Computed values

According to HSE, Mg$_{14}$FeVO$_{16}$ in No. 47 has an ion-clamped dielectric constant of 3.23, a refractive index (RI) of 1.80, an optical birefringence of 0.033, a sub-gap reflectivity R of 0.081 and an electronic part of the polarisability (α$_{el}$) of 30.7 Å³ per formula unit. At the r²SCAN level, BaBiGaO$_{4}$ in No. 11 shows an ion-clamped dielectric constant of 3.68, an ε$_{ion}$ of 10.6, a refractive index (RI) of 1.92, an optical birefringence of 0.019, a sub-gap reflectivity R of 0.099 and an electronic part of the polarisability (α$_{el}$) of 14.3 Å³ per formula unit.